Relaxed structures from a DFT study of S on As's site at the As core of the 30° Shockley partial in AlAs (F-43m)

They can include metastable forms and reference structures, such as a clean host or a free molecule. Learned potentials proposed many of the starting structures, and made any amorphous part.

The defect in the dipole's cell (Al288As287S, charge -2, net moment 1 μB), relaxed in r2SCAN:
576
Lattice="21.4726 -19.6914 0.9582 20.3661 19.6914 -0.876 0 0 16.0645" pbc="T T T"
As 12.514 9.413 -0.384
Al 14.849 10.225 -0.258
Al 28.778 10.271 -0.305
As 17.211 6.134 -0.213
As 24.191 6.14 -0.177
Al 19.536 6.949 -0.177
Al 26.502 6.963 -0.23
As 19.518 9.41 -0.188
As 26.474 9.42 -0.229
Al 21.84 10.231 -0.179
As 14.878 12.69 -0.23
Al 17.212 13.507 -0.152
Al 24.171 13.518 -0.165
Al 24.257 3.682 -0.124
As 21.851 12.691 -0.14
As 17.275 15.967 -0.061
As 24.21 15.976 -0.086
Al 15.109 0.397 0.02
Al 19.61 16.803 -0.034
As 12.814 -0.437 0.069
Al 26.907 -2.862 0.217
Al 12.961 -2.888 0.264
As 31.692 -3.598 0.367
Al 10.713 -6.153 0.484
Al 31.672 -6.084 0.469
As 10.675 -3.705 0.513
As 8.405 -6.978 0.611
Al 6.163 -2.881 0.749
Al 34.048 -2.82 0.826
As 6.331 -0.423 0.884
Al 4.04 0.417 0.951
As 41.256 -0.425 1.074
Al 38.967 0.411 1.135
As 34.21 -0.376 1.228
As 4.254 2.876 1.206
Al 6.619 3.657 1.277
As 6.662 6.132 1.361
Al 34.544 3.751 1.479
As 34.586 6.199 1.515
Al 9.005 6.927 1.541
As 32.235 3.023 1.635
Al 11.347 10.261 1.602
As 11.413 2.797 1.652
As 13.7 6.123 1.701
Al 29.955 7.02 1.659
As 29.94 9.463 1.68
Al 13.736 3.651 1.777
Al 27.722 3.689 1.826
As 20.709 6.135 1.837
As 27.664 6.149 1.77
Al 16.029 6.944 1.783
Al 23.025 6.953 1.831
As 16.022 9.409 1.762
As 22.998 9.41 1.824
Al 18.35 10.227 1.818
Al 25.314 10.233 1.789
As 25.311 12.686 1.83
As 30.079 -0.428 1.916
As 18.457 2.861 1.878
As 25.42 2.862 1.889
Al 20.772 3.677 1.894
As 18.37 12.689 1.857
Al 20.696 13.513 1.877
Al 23.076 16.813 1.945
As 16.309 -0.42 2.033
As 23.256 -0.42 2.03
Al 18.602 0.404 2.013
Al 25.56 0.405 1.999
As 20.749 15.973 1.963
Al 11.602 0.35 2.072
As 18.756 -16.816 2.211
Al 21.074 -15.988 2.173
As 21.143 -13.526 2.248
Al 21.139 -6.148 2.245
As 21.081 -3.691 2.172
Al 16.424 -2.874 2.185
Al 23.396 -2.875 2.175
Al 16.528 -12.688 2.308
Al 23.469 -12.707 2.256
As 16.533 -10.234 2.331
As 23.492 -10.245 2.28
Al 18.846 -9.42 2.284
Al 25.822 -9.434 2.323
As 18.825 -6.964 2.263
As 25.813 -6.971 2.292
Al 14.181 -6.157 2.332
As 14.132 -3.708 2.267
As 28.098 -3.689 2.266
Al 30.421 -2.831 2.303
Al 32.212 0.67 2.302
Al 11.894 -9.433 2.446
Al 28.141 -6.149 2.361
As 30.497 -10.28 2.458
As 11.879 -6.99 2.462
As 32.841 -6.948 2.508
Al 7.256 -6.175 2.644
Al 9.565 -2.87 2.591
Al 35.185 -6.161 2.726
As 7.27 -3.737 2.724
As 35.24 -3.699 2.816
Al 37.596 -2.887 2.913
As 2.86 -0.413 2.947
Al 7.491 0.4 2.934
Al 0.567 0.416 3.016
As 9.647 -0.537 3.088
As 37.811 -0.432 3.121
Al 35.513 0.373 3.22
As 7.78 2.85 3.297
As 35.662 2.855 3.446
Al 33.431 7.01 3.539
Al 10.165 3.577 3.595
As 10.175 6.074 3.576
As 12.513 9.414 3.633
Al 31.142 3.831 3.675
As 31.102 6.263 3.664
Al 12.503 6.931 3.684
Al 28.78 10.251 3.709
As 14.958 2.847 3.814
As 28.887 2.863 3.823
As 17.216 6.136 3.804
As 24.191 6.136 3.837
Al 19.538 6.95 3.84
Al 26.502 6.962 3.784
As 19.518 9.41 3.828
As 26.472 9.415 3.786
Al 14.847 10.23 3.758
Al 21.839 10.23 3.837
As 14.871 12.698 3.788
As 21.945 2.858 3.912
Al 17.272 3.676 3.869
Al 24.252 3.679 3.89
As 21.848 12.689 3.876
Al 17.206 13.511 3.867
Al 24.167 13.517 3.851
As 24.205 15.974 3.932
As 19.782 -0.417 4.033
As 26.689 -0.42 4.04
Al 15.172 0.391 4.049
Al 22.082 0.401 4.022
Al 28.992 0.385 3.961
As 17.263 15.972 3.964
Al 19.598 16.806 3.984
As 12.91 -0.444 4.066
As 22.224 -16.812 4.171
Al 17.599 -15.995 4.233
Al 24.562 -15.99 4.18
As 17.601 -3.693 4.197
As 24.576 -3.697 4.206
Al 19.904 -2.872 4.167
Al 26.897 -2.868 4.241
As 17.669 -13.53 4.301
As 24.631 -13.525 4.261
Al 19.985 -12.706 4.263
Al 26.972 -12.724 4.324
As 26.999 -10.251 4.341
As 20.003 -10.245 4.289
Al 15.372 -9.42 4.348
Al 22.324 -9.427 4.285
As 15.35 -6.97 4.332
As 22.308 -6.967 4.261
Al 24.632 -6.155 4.286
Al 17.656 -6.147 4.269
Al 12.974 -2.892 4.285
As 13.063 -10.239 4.436
Al 29.334 -9.43 4.444
As 29.346 -6.95 4.393
As 31.706 -3.589 4.379
Al 10.736 -6.218 4.509
Al 31.676 -6.08 4.483
As 10.717 -3.8 4.527
As 8.41 -7 4.627
Al 6.156 -2.868 4.756
Al 34.084 -2.851 4.829
As 6.261 -0.407 4.907
Al 32.278 0.67 4.891
Al 3.997 0.424 4.987
As 41.225 -0.419 5.091
Al 38.927 0.411 5.164
As 4.241 2.883 5.229
As 34.415 -0.443 5.263
Al 6.605 3.675 5.298
As 6.656 6.145 5.388
Al 34.566 3.758 5.477
As 34.592 6.205 5.528
Al 9.005 6.925 5.554
Al 11.346 10.263 5.617
As 11.405 2.782 5.652
As 32.277 3.001 5.655
As 13.697 6.115 5.714
Al 29.949 7.021 5.692
As 29.939 9.46 5.706
Al 13.73 3.64 5.784
Al 27.712 3.689 5.816
As 27.658 6.148 5.785
Al 16.026 6.94 5.797
Al 23.027 6.951 5.846
As 16.02 9.406 5.775
As 22.996 9.407 5.841
Al 18.348 10.224 5.833
Al 25.312 10.226 5.805
As 25.305 12.677 5.844
As 18.465 2.862 5.895
As 25.411 2.86 5.903
Al 20.777 3.677 5.912
As 20.711 6.135 5.854
As 18.368 12.684 5.87
Al 20.692 13.51 5.891
As 30.273 -0.363 5.96
Al 11.618 0.328 6.009
Al 18.633 0.407 6.038
Al 25.526 0.403 6.027
As 20.742 15.969 5.976
Al 23.064 16.81 5.956
As 16.354 -0.422 6.063
As 23.23 -0.424 6.054
As 18.744 -16.817 6.227
Al 21.065 -15.988 6.188
As 21.076 -3.692 6.19
Al 16.439 -2.877 6.204
Al 23.389 -2.877 6.194
As 21.141 -13.525 6.263
Al 16.533 -12.685 6.323
Al 23.468 -12.705 6.271
As 16.533 -10.231 6.349
As 23.494 -10.241 6.295
Al 18.845 -9.418 6.301
Al 25.825 -9.43 6.339
As 18.822 -6.962 6.281
As 25.822 -6.964 6.307
Al 21.136 -6.148 6.262
As 14.151 -3.716 6.283
As 28.123 -3.668 6.279
Al 30.451 -2.794 6.316
Al 14.189 -6.165 6.351
Al 28.152 -6.134 6.376
As 30.497 -10.281 6.475
Al 11.904 -9.466 6.469
As 11.903 -7.037 6.484
As 32.838 -6.946 6.525
Al 9.576 -2.982 6.565
Al 7.249 -6.189 6.651
As 7.255 -3.752 6.731
Al 35.181 -6.159 6.752
As 35.227 -3.696 6.857
Al 37.58 -2.878 6.94
As 9.595 -0.603 6.924
As 2.821 -0.416 6.968
Al 0.545 0.42 7.029
Al 7.422 0.389 6.955
As 37.766 -0.419 7.173
Al 35.467 0.436 7.303
As 7.782 2.834 7.309
As 35.66 2.896 7.475
Al 10.171 3.565 7.602
As 10.175 6.065 7.59
Al 33.431 6.995 7.562
As 12.512 9.412 7.648
Al 31.119 3.762 7.668
As 31.112 6.211 7.673
Al 12.502 6.929 7.696
Al 28.775 10.254 7.725
As 14.957 2.848 7.824
As 28.852 2.885 7.83
As 17.215 6.136 7.818
Al 26.5 6.955 7.803
As 19.516 9.41 7.844
As 26.471 9.409 7.802
Al 14.848 10.224 7.773
As 14.876 12.69 7.802
Al 29.024 0.435 7.912
As 21.948 2.858 7.932
Al 17.271 3.675 7.881
Al 24.256 3.679 7.909
As 24.189 6.135 7.856
Al 19.537 6.95 7.855
Al 21.838 10.229 7.852
As 21.844 12.688 7.891
Al 17.21 13.507 7.881
Al 24.162 13.515 7.863
As 24.197 15.972 7.942
As 26.723 -0.412 8.028
Al 15.17 0.39 8.046
As 17.271 15.967 7.973
Al 19.604 16.804 8
As 12.908 -0.443 8.05
As 19.78 -0.417 8.071
Al 22.078 0.401 8.054
As 22.215 -16.809 8.187
Al 24.551 -15.983 8.197
As 17.601 -3.694 8.223
As 24.583 -3.692 8.22
Al 19.904 -2.873 8.189
Al 26.905 -2.862 8.25
Al 17.606 -15.986 8.256
As 17.67 -13.523 8.32
As 24.626 -13.52 8.279
Al 19.987 -12.703 8.281
Al 26.967 -12.718 8.347
As 20.005 -10.242 8.306
Al 22.326 -9.425 8.301
As 22.311 -6.965 8.277
Al 24.635 -6.152 8.3
Al 17.655 -6.149 8.292
Al 12.98 -2.891 8.285
As 26.996 -10.248 8.361
Al 15.369 -9.425 8.37
As 15.349 -6.973 8.357
As 29.343 -6.952 8.409
As 31.693 -3.597 8.4
As 13.061 -10.251 8.47
Al 29.333 -9.432 8.46
Al 10.746 -6.253 8.509
Al 31.672 -6.084 8.501
As 10.744 -3.847 8.516
As 8.408 -7.001 8.637
Al 6.145 -2.869 8.762
Al 34.048 -2.82 8.859
As 6.21 -0.408 8.94
Al 3.956 0.427 9
As 41.249 -0.424 9.116
Al 38.962 0.411 9.171
As 4.235 2.883 9.241
As 34.213 -0.375 9.26
Al 6.606 3.662 9.308
As 6.656 6.135 9.404
Al 34.545 3.751 9.515
As 34.586 6.199 9.556
Al 9.005 6.919 9.567
Al 11.346 10.259 9.633
As 11.426 2.8 9.672
As 32.236 3.023 9.669
As 13.703 6.127 9.728
Al 29.955 7.017 9.693
As 29.94 9.459 9.715
Al 13.743 3.658 9.795
As 27.663 6.147 9.805
Al 16.031 6.946 9.812
As 16.022 9.41 9.794
Al 25.311 10.227 9.818
As 30.08 -0.428 9.949
As 18.456 2.86 9.911
As 25.419 2.861 9.923
Al 20.77 3.676 9.927
Al 27.722 3.687 9.86
As 20.707 6.134 9.87
Al 23.024 6.951 9.863
As 22.996 9.407 9.856
Al 18.35 10.227 9.851
As 18.368 12.688 9.89
As 25.306 12.679 9.855
Al 20.694 13.512 9.909
As 9.521 -0.6 10.019
Al 11.702 0.355 10.027
Al 25.56 0.404 10.034
As 20.745 15.972 9.996
Al 23.069 16.81 9.972
As 16.309 -0.419 10.092
As 23.256 -0.421 10.069
Al 18.602 0.405 10.063
As 18.751 -16.816 10.244
Al 21.069 -15.986 10.208
As 21.081 -3.691 10.209
Al 16.431 -2.874 10.224
Al 23.396 -2.876 10.21
As 21.142 -13.524 10.281
Al 16.528 -12.688 10.343
Al 23.467 -12.705 10.29
As 23.491 -10.244 10.313
Al 18.846 -9.42 10.319
As 18.825 -6.964 10.3
As 25.813 -6.971 10.325
Al 21.139 -6.148 10.28
As 14.139 -3.707 10.301
As 28.098 -3.689 10.298
Al 30.421 -2.83 10.335
Al 32.213 0.67 10.334
As 16.533 -10.234 10.369
Al 25.822 -9.434 10.358
Al 14.183 -6.158 10.37
Al 28.141 -6.149 10.393
As 30.497 -10.285 10.49
Al 11.899 -9.447 10.497
As 11.889 -7.009 10.522
As 32.84 -6.949 10.541
Al 9.564 -2.949 10.486
Al 7.249 -6.187 10.659
As 7.259 -3.751 10.731
Al 35.184 -6.162 10.759
As 35.24 -3.699 10.849
Al 37.595 -2.888 10.948
Al 7.523 0.375 10.923
As 2.836 -0.416 11.01
Al 0.55 0.418 11.068
As 37.812 -0.433 11.16
Al 35.513 0.371 11.255
As 7.8 2.823 11.318
As 35.663 2.853 11.481
Al 10.173 3.573 11.611
As 10.178 6.068 11.608
Al 33.431 7.014 11.582
Al 31.143 3.832 11.709
As 31.102 6.265 11.699
Al 12.505 6.929 11.712
As 12.513 9.412 11.665
Al 28.782 10.258 11.74
As 14.945 2.851 11.843
As 17.212 6.132 11.836
Al 26.502 6.966 11.817
As 26.474 9.421 11.817
Al 14.847 10.229 11.791
As 14.872 12.697 11.821
As 21.944 2.858 11.946
As 28.888 2.864 11.857
Al 17.267 3.672 11.901
Al 24.252 3.68 11.923
As 24.192 6.138 11.87
Al 19.536 6.948 11.872
As 19.518 9.408 11.86
Al 21.84 10.23 11.869
As 21.85 12.689 11.907
Al 17.207 13.51 11.901
Al 24.17 13.516 11.878
Al 28.994 0.385 11.993
As 17.265 15.971 11.998
As 24.209 15.974 11.957
Al 19.601 16.805 12.02
As 12.819 -0.441 12.112
As 19.777 -0.417 12.08
As 26.692 -0.42 12.073
Al 15.114 0.396 12.078
Al 22.079 0.402 12.061
As 22.22 -16.81 12.207
Al 24.558 -15.987 12.214
As 17.599 -3.691 12.239
As 24.578 -3.696 12.24
Al 19.904 -2.872 12.204
Al 17.598 -15.996 12.268
As 17.67 -13.531 12.335
As 24.629 -13.523 12.298
Al 19.985 -12.707 12.298
As 20.004 -10.245 12.322
Al 22.324 -9.428 12.319
As 22.31 -6.968 12.295
Al 24.633 -6.154 12.319
Al 17.657 -6.146 12.307
Al 12.971 -2.89 12.303
Al 26.899 -2.868 12.274
Al 26.971 -12.725 12.364
As 26.999 -10.253 12.377
Al 15.372 -9.417 12.386
As 15.349 -6.965 12.373
As 29.346 -6.951 12.424
As 31.705 -3.591 12.411
As 13.063 -10.233 12.491
Al 29.334 -9.432 12.475
Al 10.717 -6.17 12.529
Al 31.676 -6.082 12.515
As 10.685 -3.722 12.522
As 8.406 -6.988 12.651
Al 6.161 -2.881 12.765
Al 34.083 -2.853 12.862
As 6.327 -0.421 12.93
Al 32.279 0.67 12.923
Al 4.04 0.419 13.011
As 41.223 -0.422 13.142
Al 38.926 0.41 13.206
As 34.413 -0.445 13.297
As 4.258 2.878 13.255
Al 6.627 3.652 13.322
As 6.664 6.126 13.421
Al 34.566 3.756 13.511
As 34.595 6.202 13.564
Al 9.007 6.924 13.584
Al 11.347 10.26 13.649
As 11.385 2.772 13.702
As 32.277 3.001 13.688
As 13.689 6.108 13.747
Al 29.951 7.031 13.725
As 29.938 9.473 13.739
Al 13.727 3.633 13.82
Al 27.714 3.694 13.848
As 27.661 6.155 13.817
Al 16.022 6.935 13.829
As 16.019 9.401 13.808
Al 25.318 10.237 13.837
As 18.457 2.861 13.928
As 25.413 2.863 13.935
Al 20.773 3.676 13.944
As 20.711 6.135 13.886
Al 23.028 6.955 13.878
As 23.002 9.414 13.873
Al 18.348 10.222 13.866
As 18.371 12.684 13.903
As 25.317 12.694 13.874
Al 20.697 13.511 13.924
As 30.274 -0.363 13.992
As 20.754 15.971 14.008
Al 23.08 16.81 13.987
As 16.299 -0.417 14.097
As 23.235 -0.423 14.086
Al 11.63 0.342 14.105
Al 18.598 0.405 14.071
Al 25.529 0.405 14.06
Al 21.066 -15.989 14.224
As 21.078 -3.693 14.224
Al 16.424 -2.872 14.237
Al 23.392 -2.877 14.227
As 18.745 -16.817 14.261
As 21.141 -13.526 14.298
Al 23.467 -12.705 14.306
As 23.494 -10.242 14.329
Al 18.847 -9.419 14.334
As 18.825 -6.964 14.314
As 25.822 -6.963 14.34
Al 21.138 -6.149 14.295
As 14.128 -3.701 14.319
As 28.124 -3.668 14.311
Al 30.451 -2.794 14.348
Al 16.534 -12.685 14.356
As 16.535 -10.232 14.382
Al 25.825 -9.428 14.372
Al 14.179 -6.152 14.385
Al 28.152 -6.135 14.408
As 30.497 -10.283 14.506
Al 11.891 -9.421 14.507
As 11.873 -6.972 14.525
S 9.559 -0.616 14.478
As 32.838 -6.948 14.558
Al 9.565 -2.92 14.565
Al 7.264 -6.171 14.681
Al 35.181 -6.161 14.784
As 7.265 -3.718 14.757
As 35.227 -3.698 14.889
Al 37.581 -2.88 14.973
As 2.866 -0.417 14.999
Al 7.52 0.366 14.959
Al 0.575 0.417 15.064
As 37.762 -0.42 15.209
Al 35.464 0.435 15.337
As 7.822 2.806 15.337
As 35.662 2.893 15.507
As 10.177 6.079 15.625
Al 33.429 7.003 15.588
Al 10.187 3.591 15.659
Al 31.12 3.765 15.7
As 31.112 6.214 15.703
Al 12.507 6.931 15.733
Al 29.026 0.437 15.944
As 14.945 2.851 15.863
As 28.852 2.887 15.862
Al 17.267 3.673 15.916
As 21.948 2.859 15.963
As 19.775 -0.418 16.089
As 26.726 -0.411 16.06
Al 22.075 0.402 16.08
As 22.227 -16.811 16.217
Al 24.565 -15.991 16.226
As 17.596 -3.693 16.249
Al 19.901 -2.873 16.218
Al 17.606 -15.987 16.289
As 24.631 -13.526 16.31
Al 19.987 -12.704 16.314
As 20.007 -10.243 16.338
Al 22.327 -9.425 16.334
As 22.313 -6.965 16.309
Al 24.637 -6.151 16.333
Al 17.654 -6.148 16.32
As 24.585 -3.691 16.252
As 17.672 -13.524 16.352
Al 26.97 -12.722 16.374
As 26.997 -10.251 16.39
Al 15.369 -9.422 16.398
As 15.346 -6.97 16.383
As 29.343 -6.952 16.441
As 13.057 -10.239 16.491
Al 29.333 -9.432 16.491
